Calculated properties

Na₂MnSnSe₄ (#81), neutral antisite Na on the Mn sublattice, 32-atom cell | r²SCAN | net spin moment of the cell 4 μB | largest spin moment on one atom 4.397 μB
NbP₂ (#12), (110) surface plane, 6.0 Å film | GGA-PBEsol | surface energy 1.7 J/m2
Nb₃WMo₂Co₇ (#160), Mo-site vanadium (8-fold site), 1 in 8 | GGA-PBEsol (remark: doubtful: the average over energy may be far from the value at the Fermi level itself, and can even change the other way) | density of states within about 0.4 eV of the Fermi level 1.251 states/eV per atom
SrSnS₃ (#148), Sn-site Sb, 1 in 6 | r²SCAN | calculated widest gap near the Fermi level 0.875 eV | calculated gap between filled and empty levels 0.165 eV
Ga₂SnI₆ (#146), two-dimensional structure, 4 layers | rVV10 | ionization potential 5.9 eV
Y₂IrIn (#123) | r²SCAN | density of states within about 0.4 eV of the Fermi level 0.526 states/eV per atom
ZrRh₅Al₄, slab cut parallel to the (101) plane, about 9 Å thick (on the ordered crystal's own axes), with In for the outermost Al | HSE | calculated band gap 0.0 eV
Mg5Rh6Bi (Cmmm), (010) surface, 6.6 Å film | r²SCAN+SOC | work function 4.3 eV